Computed values

At the scalar-relativistic Hartree-Fock level, a pair of neutral Ar and Re atoms in vacuum (lowest electronic state found, relative to the separate atoms) (remark: not checked against measurements; lacks spin-orbit coupling, which matters here) shows an interaction energy (1.6 Å apart) of 16.05 eV, an interaction energy (1.8 Å apart) of 8.220 eV, an interaction energy (2 Å apart) of 4.497 eV, an interaction energy (2.2 Å apart) of 2.658 eV, an interaction energy (2.4 Å apart) of 1.671 eV and an interaction energy (2.6 Å apart) of 1.084 eV.
At the DFT-r2SCAN level, InP (F-43m) with Be on 6.25% of the In sites (1.2×10²¹ cm⁻³) (periodic array of neutral dopants, at the undoped r2SCAN+rVV10 lattice, no spin-orbit coupling) (remark: not checked against measurements) shows a number of free holes per dopant of 1.
At the DD-PBE0 on HSE06 geometries level, a defect pair of a vacant Si site and a H interstitial (Va<sub>Si</sub>–H<sub>i</sub>) in 4H-CSi (4H polytype, charge -2, spin 1/2, on the quasi-cubic site of Si, about C1 symmetry, nucleus: C with 4 Si at 1.88 to 1.90 Å, 2.91 Å from the atom with the most spin) shows an isotropic ¹³C hyperfine coupling a of 17.5 MHz, an axial ¹³C hyperfine coupling b (A∥ = a + 2b) of 4.28 MHz and a net spin on the atom (in its Voronoi cell) of 0.040 electrons.
According to B3LYP-D4/C-PCM, the first transition state in the aqueous cleavage of the Si-C bond of Si(OH)2F-CH2SiH3 (a cluster model of SiC or SiCO) by OH⁻ (3 further explicit waters, etchant at 1 mol/L, associative path; at this point: Si-O forms and 2 H transfers) has a Si-C distance (bond to the leaving group) of 1.873 Å, a magnitude of the imaginary frequency of 235 cm-1, a Si-O distance (forming bond) of 2.072 Å and an angle between the forming bond and the bond to the leaving group of 86 degrees.
According to r²SCAN ΔSCF on r²SCAN+rVV10 geometries, a C atom (in C3H9Si; bonded to 3 H and Si; one of 3 alike) of the adsorbed product of the step O-H* + SiMe3(NMe2) → O-SiMe3* + HNMe2 on dehydrated amorphous SiO<sub>2</sub> with strained, exposed Si sites and 1.4 free OH/nm² (coverage 0.69 per nm²) (remark: its lab check passed, but had no case like this; one small patch, and a learned potential made the glass; the surface is metastable, as it has a lower form; the product may have lower forms) has a core-level C 1s binding energy (from the vacuum level of the adsorbate-free surface, calibrated to one measured line) of 289.61 eV.
At the LAK on r²SCAN geometries level, a Zn atom (bonded to 4 O; 3.61 Å from the defect) at an O vacancy (charge 0; the missing O was bonded to 2 Ga and 1 Zn; nearest metals Ga at 1.4 Å, Zn at 1.4 Å, Ga at 2.1 Å, Zn at 3.5 Å and Zn at 3.6 Å) in amorphous InGaZnO4 (cooled at 3 K/ps) (remark: such values missed their lab check; a learned potential made the glass) shows a quadrupole coupling C_Q of ⁶⁷Zn of 27.1 MHz.
According to RPBE on rescaled r²SCAN geometries, molybdenum silicide (Mo<sub>3</sub>Si) in Pm-3n, No. 223 has a bulk density of states at the Fermi level of 0.475 states/(eV atom).
According to rev-vdW-DF2, the surface reaction CH<sub>3</sub>F_ads → CH<sub>3</sub>_ads + F_ads on single-crystal Ir(111) (remark: not checked against measurements) has a reaction energy (each species adsorbed separately) of -0.39 eV.
At the HSE06 (partly with r²SCAN force constants) + T-matrix and Boltzmann transport level, N-site Br (BrN) in wurtzite AlN (charge +2, no free-carrier scattering, 1e20 defects/cm³, averaged over directions) (remark: the same calculation in r2SCAN missed its lab check on dopants that give free carriers) shows a lattice thermal conductivity at 300 K (with only the defect's mass change) of 159 W/(m K).
According to DFT-PBEsol, the 4-formula-unit SrTiO<sub>3</sub> perovskite supercell with 1 Zr substituted for Ti ((110) film clamped to the lattice of SrRuO3, space group P1, pseudocubic axes a ≤ b, single domain at 0 K and fixed strain) (remark: the same calculation in r2SCAN+rVV10 missed its lab check; for one orientation of the dopants; seems to include a switch that may be irreversible; the cell is polar, so this may be a frozen ferroelectric's response; omits the quantum motion that keeps real SrTiO3 non-polar) has a permittivity between fields of ±1 MV/cm (normal to the film) of 245, a polarization induced by 1 MV/cm (normal to the film, in the stiffer sense) of 19.90 μC/cm² and an energy density stored at 1 MV/cm (normal to the film, in the stiffer sense) of 5.66 J/cm³.
According to DFT-PBEsol, off-center F on Al's site in Cu-Al compound CuAl in C2/m, No. 12 (the 2d Al site, cell with β = 125°) (remark: not checked against measurements) has a formation energy relative to that of F's most stable site (extreme Cu-rich limit, where a native defect costs no energy) of 0.82 eV, a formation energy relative to that of F's most stable site (extreme Al-rich limit, where a native defect costs no energy) of 1.75 eV and a formation energy relative to that of F's most stable site (chemical potentials midway between their two extremes) of 1.28 eV.
At the r²SCAN+rVV10 level, a Cl atom (bonded to Al; accepting an H bond from O; one of 3 alike) of intact adsorbed AlCl3 on OH-terminated amorphous Al<sub>2</sub>O<sub>3</sub> (7.2 OH nm⁻²) (coverage 0.90 per nm²) (remark: one small patch, and a learned potential made the glass; the surface is metastable, as it has a lower form; a bond of the surface opens) shows a bond length Cl-Al of 2.13 Å, a hydrogen-bond length from H to its acceptor (accepted from O) of 2.37 Å and a height above the adsorbate-free surface's top heavy atom of 1.8 Å.
At the ωB97X-D3(BJ) level, gaseous MoO(CH3O)(OH)I2 shows a dipole moment of 2.73 D.
According to HSE06 on r²SCAN+rVV10 geometries, monolayer SnTe (SnS type) (at -1% biaxial strain, relaxed from a polar start) (remark: not checked against measurements) has an in-plane 2D polarization of 182 pC/m and an effective charge of a metal atom over its polar displacement of 6.9 e.
According to r²SCAN+rVV10, WCl<sub>5</sub> adsorbed on hydroxylated rutile SnO<sub>2</sub>(110), with 4.7 terminal OH and 4.7 bridging OH per nm² (coverage 0.78 per nm², intact) (remark: the gap nearly closes, so it's sensitive to the cell and method; a bond of the surface opens) has a nonlocal dispersion term of the adsorption energy of -0.54 eV, a zero-point energy change on adsorption of 0.03 eV and a highest harmonic wavenumber of the adsorbate of 373 cm-1.
At the RPBE//rev-vdW-DF2 level, breakdown of Ru(CH<sub>3</sub>)(CO) already adsorbed on ruthenium (0001) into Ru(CH<sub>3</sub>)* and CO* (remark: this method puts whole depositions too far uphill) shows a reaction energy (each species adsorbed separately) of -0.23 eV.